Computed values

r²SCAN+rVV10 predicts that the reaction Ru(dmbd)(CO)3 → C9H9O3Ru* + H* (by C-H scission; Ru(dmbd)(CO)3 = tricarbonyl(2,3-dimethylbutadiene)ruthenium) at a full inhibitor layer of aniline (bound by aniline → C6H6N* + ½ H2; 1.9 per nm²) on clean Ru(0001) (1.57 nm² supercell) (remark: an unconfirmed saddle; other bonds change too) has a reacting C-H distance at the transition state of 1.46 Å, a reacting H-Ru distance at the transition state of 1.64 Å and a reacting C-Ru distance at the transition state of 2.11 Å.

r²SCAN+rVV10 predicts that the reaction HfCp(NMe2)3 → C11H22HfN3* + H* (by C-H scission; HfCp(NMe2)3 = (cyclopentadienyl)tris(dimethylamido)hafnium) at a full inhibitor layer of pyrrole (bound by pyrrole → C4H4N* + ½ H2; 4.7 per nm²) on bare W(110) (1.48 nm² cell) has a reacting C-H distance at the transition state of 1.85 Å, a reacting H-W distance at the transition state of 2.01 Å and a reacting C-W distance at the transition state of 3.66 Å.

r²SCAN+rVV10 predicts that the reaction Ru(EtCp)2 → C14H17Ru* + H* (by C-H scission; Ru(EtCp)2 = bis(ethylcyclopentadienyl)ruthenium) at a full inhibitor layer of 3-hexyne (bound by hexyne → C6H9* + ½ H2; 2.7 per nm²), less one molecule per cell, on clean Cu(111) (1.48 nm² supercell) (remark: the inhibitors move aside, over an unknown barrier) has a reacting C-H distance at the transition state of 1.73 Å, a reacting H-Cu distance at the transition state of 1.70 Å and a reacting C-Cu distance at the transition state of 2.03 Å.

r²SCAN+rVV10 predicts that the reaction Mo(C6H6)2 → C12H11Mo* + H* (by C-H scission) at a full inhibitor layer of (dimethylamino)trimethylsilane (bound by SiMe3(NMe2) → SiC5H14N* + ½ H2; 2.0 per nm²) on bare Mo(110) (1.54 nm² cell) (remark: an unconfirmed saddle; the inhibitors move aside, over an unknown barrier) has a reacting C-H distance at the transition state of 1.49 Å, a reacting H-Mo distance at the transition state of 1.83 Å and a reacting C-Mo distance at the transition state of 2.19 Å.